Ba2CaCrO6 (Fm-3m), element: O, face: (2 1 0) by r2SCAN+U → O vacancy formation energy E_vac at the surface -0.05 eV